Calculated properties

| compound | symmetry | theory | mean Bader basin volume (Fe) [Å³] | mean Bader basin volume (Ni) [Å³] | mean Bader basin volume (Pt) [Å³] |
|---|---|---|---|---|---|
| Fe4Ni5Pt3 | P-1, triclinic | r²SCAN | 10.4 | 11.1 | 17.4 |